HSE06 predicts that a neutral missing Sn atom in orthorhombic SnHfO₄ (Cmmm) (24 atoms per supercell) has a theoretical widest gap near the Fermi level of 2.137 eV, a theoretical gap between filled and empty levels of 0.294 eV, a net spin moment of the cell of 4 μB and a largest spin moment on one atom of 0.709 μB.
HSEsol gives the (110) zinc-blende Si₀.₅Ge₀.₅ surface (5.9 Å thick hydrogen-passivated film) a theoretical smallest direct gap of 2.147 eV.
PET-OMAD-S (machine-learned potential) predicts that monoclinic GaSc₂AlB₂N₆ (Cm) has a shear modulus (Hill average) of 74.73 GPa, a Young's modulus (Hill average) of 194.9 GPa, a highest zone-centre vibration of the computed cell of 1279 cm⁻¹, a Poisson's ratio (Hill average) of 0.304, a longitudinal speed of sound in a polycrystal of 8.180 km/s and a transverse speed of sound in a polycrystal of 4.338 km/s.
r2SCAN gives a (010) film of TiMo (≈9-Å-thick layer, film plane {110} in the underlying cubic frame, outermost Ti exchanged for Ta) a theoretical band gap of 0.0 eV.
HSE06@PBE gives the (010) surface of ZrSi3O8 (Cmmm) (9.5 Å film) a theoretical smallest direct gap of 4.487 eV.
PBE gives orthorhombic CsI₃ (Pnma) a formation energy of -1.0 eV per atom. Experiment gives CsI3 (Pnma) a formation enthalpy of -361 kJ/mol, or -0.935 eV/atom (orthorhombic).
PET-MAD-S 1.6 (machine-learned potential) gives rhombohedral Na₂TaVO₆ (R3) a volume of 11 Å³ per atom.
r2SCAN gives the (110) cubic InN surface (F4̄3m) (5.4 Å thin film) an electron affinity of 4.5 eV. Measurements on InN (P63mc) find an electron affinity of 5.8 eV (approximate value).